DFT results

Crystal & Case & Theory & Remark & Free-surface segregation energy from a substitutional site in bulk Cu (negative if bound) (solute at its most stable site on either fracture surface) [eV] \\
\hline
P at the Σ5 (210)[001] symmetric tilt grain boundary in fcc Cu & one solute atom per 0.86 nm² & r²SCAN & not checked against measurements & -1.60 \\